Simulation summary

Calculations on VMnIr6 (#123) with r2SCAN meta-GGA yield an unscreened intraband plasma energy of 5.44 eV, a smallest principal value of unscreened ħω_p of 5.10 eV, a localized surface plasmon resonance quality factor −ε1/ε2 at 633 nm of 0.04, an opaque-surface solar absorptance α_sol of 30 %, a T_vis of a 10 nm film of 8 % and a width of the hyperbolic frequency range of 0.00 eV.
With r2SCAN meta-GGA, we obtain for Cs2TlBiO4 (#82) an EFG Vzz (O) of 9.51 ×10²¹ V/m², an O-site field-gradient asymmetry parameter of 0.19, a modulus of the oxygen nuclear quadrupole coupling e²Qq/h of 5.89 MHz and a position of the highest-frequency peak in the oxygen NQR spectrum of 1.75 MHz.
With r2SCAN meta-GGA, we obtain for Fe8Co2Si (#12) a bulk modulus B of 181 GPa.
Calculations on AgCd2AlO4 (#121) with r2SCAN + SOC yield a magnitude of the valence-band spin splitting of 15 meV and a CB spin splitting of 0.00 meV.